DFT results

At the r2SCAN level, bismuth on the yttrium site (Bi$_\text{Y}$) in rhombohedral YOF [R-3m] shows a minimum Bi–O interatomic distance in charge state +2 of 2.06 angstrom, a bismuth displacement from the lattice site in the +2 charge state of 0.11 angstrom, a minimum Bi–O interatomic distance in charge state +1 of 2.17 angstrom and a bismuth displacement from the lattice site in the +1 charge state of 0.12 angstrom.
At the DD-RSH-CAM level, bismuth on the germanium site (Bi$_\text{Ge}$) in argutite (GeO$_2$) shows a minimum Bi–O interatomic distance in charge state +1 of 2.02 angstrom, a bismuth displacement from the lattice site in the +1 charge state of 0.00 angstrom, a minimum Bi–O interatomic distance in charge state 0 of 2.11 angstrom, a bismuth displacement from the lattice site in the 0 charge state of 0.00 angstrom, a minimum Bi–O interatomic distance in charge state -1 of 2.18 angstrom and a bismuth displacement from the lattice site in the -1 charge state of 0.13 angstrom.
According to HSE06, Bi on Ta's site in ferroelectric LiTaO3 [R3c] (remark: this charge state isn't settled) has a minimum Bi–O interatomic distance in charge state +2 of 2.00 angstrom and a bismuth displacement from the lattice site in the +2 charge state of 0.21 angstrom.